[HSEsol] CuZn15Sn16Sb32 (space group P-4): atomic volume = 31 Å^3/atom
[r²SCAN+rVV10] Cd4SiSe6 (space group Cc): density = 5.52 g/cm³, energy above the convex hull of competing phases = -15 meV per atom, E_coh per atom = 3.08 eV/atom; vs expt.: density = 5.5591 g/cm³ (α, monoclinic, X-ray density, X-ray diffraction)
[r²SCAN] Fe2Co13 (space group P-1), (-113) slab (remark: on (−113), nearest to Co and Fe): Ea(H2O* dissociation, r2SCAN) = 0.76 eV, r2SCAN E_act for surface dissociation of H2O (gas-phase initial state) = 0.18 eV, ETS(H2O dissociation, r²SCAN) = 0.177 eV
[HSE06] MnSi15(CN2)8N16 (space group P1): calculated band gap = 2.0 eV